Calculated properties

WC predicts that a neutral O<sub>i</sub> center in rubidium sodium selenide (RbNaSe) (P4/nmm, #129) (24-atom cell) has a theoretical widest gap near the Fermi level of 1.982 eV and a theoretical gap between filled and empty levels of 1.982 eV.
DFT (PBEsol) predicts that a P<sub>N</sub> center (site 2 of 2) in wurtzite-derived MgGeN<sub>2</sub> (1 in 16) has a substitution energy of 2.07 eV.
r2SCAN meta-GGA gives Ag substituting for Sn in fluorite-type PtSn2 (Fm-3m) (1 in 16) a density of states within about 0.4 eV of the Fermi level of 0.318 states/eV per atom.
HSE06 hybrid DFT predicts that Y<sub>4</sub>CN(110) (Imma, #74) (10.0 Å film) has a theoretical band gap of 0.00 eV.
DFT (PBEsol) predicts that a N<sub>O</sub> center in RuK<sub>2</sub>O<sub>2</sub>F<sub>4</sub> (C2/m, #12) (1 in 8) has a net spin moment of the cell of 1 μB.
DFT-LDA gives a P<sub>N</sub> center (next to 1 Al and 3 Ga) in indium gallium aluminum nitride (InGa<sub>3</sub>Al<sub>2</sub>N<sub>6</sub>) (P31m, #157) (1 in 18) (remark: doubtful: it includes the strain energy of another functional's geometry) a substitution energy of 2.66 eV.
SG4 gives a neutral V<sub>Zr</sub> center (next to 6 Te) in Zr<sub>3</sub>Se<sub>2</sub>Te<sub>4</sub> (P-3m1, #164) (36-atom cell, from the pure elements) (remark: doubtful: it includes the strain energy of another functional's geometry) a formation energy of 5.03 eV.
r2SCAN meta-GGA gives RuCu8Al3 (P3m1) a density of states within about 0.4 eV of the Fermi level of 0.364 states/eV per atom.
r2SCAN+D4 gives a neutral V<sub>S</sub> center in ordered Cd<sub>0.75</sub>Zn<sub>0.25</sub>S<sub>0.25</sub>Se<sub>0.75</sub> (Pm, #6) (32-atom cell, from the pure elements) (remark: doubtful: it includes the strain energy of another functional's geometry) a formation energy of 3.20 eV.
HISS+SOC gives lanthanum nickel aluminum germanide (La<sub>2</sub>NiAl<sub>4</sub>Ge<sub>2</sub>) (I4/mmm, #139) a theoretical band gap of 0.00 eV.
MGGAC gives 1T-PtSe<sub>2</sub> a density of states within about 0.4 eV of the Fermi level of 0.127 states/eV per atom.
r2SCAN+SOC gives a Sn<sub>Zn</sub> center in hexagonal ZnTe (P6<sub>3</sub>mc, #186) (1 in 18) (remark: doubtful: it includes the strain energy of another functional's geometry) a substitution energy of 1.89 eV.
HSE06 hybrid DFT predicts that cadmium zinc mercury sulfide (Cd<sub>4</sub>ZnHgS<sub>6</sub>) (Cm, #8) has a theoretical band gap of 1.71 eV.
HSE06 hybrid DFT predicts that rubidium sodium zinc sulfide (RbNaZnS<sub>2</sub>) (C2/c, #15) has a theoretical band gap of 3.41 eV.
r2SCAN+SOC gives a sheet of PtSSe (Pm) (1 layer) an ionization potential of 6.04 eV.
HISS predicts that the (11-20) surface of ScVO3 (R-3) (5.1 Å film) has a largest spin moment on one atom of 2.148 μB.